First-principles data

According to RPBE//rev-vdW-DF2, the RhCl(PF3)2* + AlI3* → Rh(PF3)2* + AlClI3* step on the (110) surface of RhAl with mixed Al/Rh termination (remark: only an estimate, as no saddle converged; further bonds break past the saddle) has an activation energy E_a (reference: reactants adsorbed separately) of 0.56 eV.
At the optB88-vdW//rev-vdW-DF2 level, the reaction TiCpCl3* + SiCl3* → TiCpCl2* + SiCl4* on Si-terminated TiSi(210) (axes b < c < a) (remark: the same calculation in rev-vdW-DF2 missed its lab check; the top lies below the separated reactants or products) shows an activation energy E_a (reference: reactants adsorbed separately) of 1.06 eV.
At the rev-vdW-DF2 level, the reaction between surface-bound AlF and H that leaves Al and HF adsorbed on an Al3Ta(110) surface terminated by aluminum (remark: this method missed its lab check; a lower path, on which other bonds change too, may exist) shows an activation energy E_a (reference: reactants adsorbed separately) of 1.47 eV.
According to RPBE//rev-vdW-DF2, the surface reaction MoOF4(ads) + AlH2(ads) → MoOF3(ads) + AlH2F(ads) on Mo(110) has an activation energy E_a (reference: reactants adsorbed separately) of 0.37 eV.
According to rev-vdW-DF2, the reaction hfac* + N2H4* → Hhfac* + NH2NH* on Ir(211) (Hhfac: hexafluoroacetylacetone (enol), hfac: hexafluoroacetylacetonate) (remark: this method missed its lab check) has an activation energy E_a (reference: reactants adsorbed separately) of 0.56 eV.
According to r2SCAN+rVV10//rev-vdW-DF2, the reaction TiCp2* + H* → Ti(Cp)* + CpH* on Al-terminated Al3Ti(110) (remark: the same calculation in rev-vdW-DF2 missed its lab check; a bond is so stretched that an adsorbate may be little more than its pieces; a lower path, on which other bonds change too, may exist; the barrier may be far too high, as the path may not begin at the reactant's lowest pose; the path may not begin at the reactant's pose; DFT didn't follow the whole path) has an activation energy E_a (reference: reactants adsorbed separately) of 0.72 eV.
At the r2SCAN+rVV10//rev-vdW-DF2 level, the reaction TiBr4* + H* → TiBr3* + HBr* on Al-terminated γ-TiAl(110) (remark: the same calculation in rev-vdW-DF2 missed its lab check; only an estimate, as no saddle converged; the slab's lower magnetic state isn't used) shows an activation energy E_a (reference: reactants adsorbed separately) of 2.18 eV.
According to rev-vdW-DF2, the conversion of Mo(NH)I2* and H* to Mo(NH)I* and HI* on the mixed Mo–N termination of β-Mo2N(001) (remark: this method missed its lab check; the program warned about an electronic state; only an estimate, as no saddle converged) has an activation energy E_a (reference: reactants adsorbed separately) of 2.18 eV.
At the rev-vdW-DF2 level, the reaction TiCl4* + SiI3* → TiCl3* + SiClI3* on Si-terminated C49-TiSi2(021) (axes a < c < b) (remark: this method missed its lab check; the surface itself rearranges; an adsorbate has partly split; close to its periodic image, so may depend on the cell's size; DFT didn't follow the whole path) shows an activation energy E_a (reference: reactants adsorbed separately) of 0.26 eV.
According to r2SCAN+rVV10//rev-vdW-DF2, the reaction MoCl2* + H* → MoCl* + HCl* on Si-terminated tetragonal MoSi2(112) (remark: the same calculation in rev-vdW-DF2 missed its lab check) has an activation energy E_a (reference: reactants adsorbed separately) of 1.94 eV.
According to r2SCAN+rVV10//rev-vdW-DF2, the reaction CH3N(CH2)NH2* + O* → CH3N(CH)NH2* + OH* on Ru(0001) (remark: the same calculation in rev-vdW-DF2 missed its lab check) has an activation energy E_a (reference: reactants adsorbed separately) of 1.65 eV.
At the r2SCAN+rVV10//rev-vdW-DF2 level, the reaction of adsorbed Ta(CH3O)(NH) with adsorbed H to form adsorbed Ta(NH) and CH3OH on the N-terminated (10-11) surface of ε-TaN (remark: the same calculation in rev-vdW-DF2 missed its lab check; only an estimate, as no saddle converged) shows an activation energy E_a (reference: reactants adsorbed separately) of 2.78 eV.
At the optB88-vdW//rev-vdW-DF2 level, the reaction C2H2* + O* → CHC* + OH* on the Co(0001) surface (remark: the same calculation in rev-vdW-DF2 missed its lab check) shows an activation energy E_a (reference: reactants adsorbed separately) of 1.51 eV.
At the rev-vdW-DF2 level, the reaction Rh(CH2CHCHCH2)* + O* → Rh(CH2CHCCH2)* + OH* on Rh(211) (remark: this method missed its lab check) shows an activation energy E_a (reference: reactants adsorbed separately) of 1.64 eV.
At the optB88-vdW//rev-vdW-DF2 level, the reaction RuCl4* + Al* → RuCl3* + AlCl* on Al-terminated RuAl(100) (remark: the same calculation in rev-vdW-DF2 missed its lab check; the saddle is only one stage's, and another may be higher; DFT didn't follow the whole path) shows an activation energy E_a (reference: reactants adsorbed separately) of 0.37 eV.
At the r2SCAN+rVV10//rev-vdW-DF2 level, the reaction Cu(hfac)2* + O* → Cu(CF3C(O)CC(CF3)O)(hfac)* + OH* on Cu(111) (hfac: hexafluoroacetylacetonate) (remark: the same calculation in rev-vdW-DF2 missed its lab check) shows an activation energy E_a (reference: reactants adsorbed separately) of 0.73 eV.